Computed values

| crystal | system | functional | remark | log10 of the reactive sticking probability at 300 °C, assuming no blocking by the layer |
|---|---|---|---|---|
| reaction Ru(cymene)(chd)* → Ru(cymene)* + chd* on Ru(0001) precovered with 5.0 H per nm² | 1.59 nm² cell, chd: 1,3-cyclohexadiene, cymene: p-cymene | harmonic transition-state theory on rev-vdW-DF2 | this method missed its lab check on clean surfaces' barriers; the search may have missed a lower arrangement of the layer; the path may rise further; any barrier to entering the layer is left out; only an estimate, as no saddle converged; may be too fast, as any rise to the separated fragments isn't counted | -0.2 |